Relaxed structures from a DFT study of the reaction Ti(N(CH3)2)4* → Ti(CH3NCH2)(N(CH3)2)3* + H* on Si-terminated C54-TiSi2(111) precovered with 13.2 H per nm²

They can include metastable forms and reference structures, such as a clean host or a free molecule. Learned potentials proposed many of the starting structures, and made any amorphous part.

A slab (H24Si64Ti32), relaxed in rev-vdW-DF2 with the first 40 atoms held:
120
Lattice="13.9682 0 0 -5.9337 13.0041 0 0 0 27.5" pbc="T T F"
Si 10.981 0.555 6
Si 1.509 2.181 6
Si 6.006 3.806 6
Si 10.502 5.432 6
Si 1.03 7.057 6
Si 5.526 8.683 6
Si -3.946 10.308 6
Si 0.551 11.934 6
Si 8.08 1.548 6.934
Si -1.392 3.174 6.934
Si 3.104 4.799 6.934
Si 7.601 6.425 6.934
Si -1.871 8.05 6.934
Si 2.625 9.676 6.934
Si 7.122 11.301 6.934
Si -2.35 12.927 6.934
Ti 13.449 0.798 7.256
Ti 3.977 2.423 7.256
Ti 8.473 4.049 7.256
Ti -0.999 5.674 7.256
Ti 3.498 7.3 7.256
Ti 7.994 8.925 7.256
Ti -1.478 10.551 7.256
Ti 3.019 12.176 7.256
Ti 6.051 0.165 8.19
Ti 10.548 1.791 8.19
Ti 1.076 3.416 8.19
Ti 5.572 5.042 8.19
Ti 10.068 6.667 8.19
Ti 0.597 8.293 8.19
Ti 5.093 9.918 8.19
Ti -4.379 11.544 8.19
Si 1.948 1.04 8.512
Si 6.445 2.666 8.512
Si 10.941 4.291 8.512
Si 1.469 5.917 8.512
Si 5.965 7.542 8.512
Si -3.506 9.168 8.512
Si 0.99 10.793 8.512
Si 5.486 12.419 8.512
Si 8.512 0.452 9.414
Si -0.911 2.057 9.438
Si 3.527 3.68 9.411
Si 8 5.339 9.413
Si -1.471 6.965 9.424
Si 3.083 8.571 9.405
Si 7.534 10.201 9.447
Si -1.908 11.811 9.427
Si 4.314 1.315 9.716
Si 8.829 2.954 9.727
Si -0.664 4.554 9.717
Si 3.832 6.189 9.692
Si 8.344 7.806 9.683
Si 3.367 11.059 9.708
Si 7.866 12.656 9.703
Si -1.131 9.435 9.751
Si 10.965 0.635 10.522
Si 5.462 8.801 10.524
Si -4.044 10.394 10.522
Si 6.009 3.906 10.685
Si 10.448 5.492 10.672
Si 0.99 7.147 10.69
Si 0.483 12.004 10.682
Si 1.421 2.269 10.769
Ti 1.793 4.774 10.926
Ti 1.385 9.633 10.935
Ti -3.674 12.852 10.944
Ti 6.285 6.415 11.005
Ti -3.196 8.014 11.017
Ti 6.841 1.495 11.055
Ti 11.384 3.112 11.091
Ti 5.854 11.268 11.138
Ti 13.388 0.855 11.899
Ti -1.129 5.813 11.909
Ti 3.372 7.322 11.948
Ti 7.922 8.993 11.889
Ti 2.862 12.27 11.925
Ti 3.887 2.435 12.026
Ti 8.431 4.073 12.032
Si 4.135 4.984 11.98
Si 8.694 6.646 12.007
Si 4.608 0.106 12.098
Si 9.309 1.772 12.149
Si -0.669 8.316 12.078
Si 3.722 9.879 12.134
Ti -1.412 10.648 12.061
Si 8.325 11.504 12.192
Si -0.118 3.487 12.334
H 7.505 0.561 12.518
H 12.463 2.353 12.505
H -2.099 7.309 12.45
Si 11.057 0.266 12.915
Si 5.607 8.564 12.884
Si -3.778 10.077 12.867
Si 1.864 0.876 13.225
Si 6.392 2.703 13.24
Si 1.418 5.78 13.197
H 4.152 6.053 13.222
H 4.347 1.175 13.323
Si 10.988 4.285 13.27
H -1.183 9.167 13.346
Si 1.228 10.513 13.284
H -1.65 12.041 13.292
H 8.836 2.746 13.372
H 4.881 3.317 13.434
H 7.038 4.156 13.443
H 9.5 4.934 13.439
H 2.084 7.215 13.443
H 2.479 2.345 13.453
H -2.266 5.674 13.511
H -0.074 6.325 13.479
H 0.345 1.176 13.581
H -0.206 11.029 13.622
H 1.959 11.886 13.617
H 0.012 3.405 13.835
H 2.246 0.211 14.514
H 1.675 5.143 14.53
H 1.508 9.761 14.549
H 6.584 2.11 14.607
H 11.158 3.663 14.625
